Formula  Space group  Case  Theory  Result
HfCo2  Fd-3m  -1% biaxial strain in the (001) plane  MACE-MPA-0 (machine-learned potential)  E_strain 1.779 meV per atom; average in-plane normal stress (+ tensile, − compressive) -2.121 GPa
ordered Cd0.5Zn0.5S0.75Se0.25  P3m1  biaxial ε∥ = -3%, (0001) plane  PBE+U  computed VBM–CBM gap 0.7 eV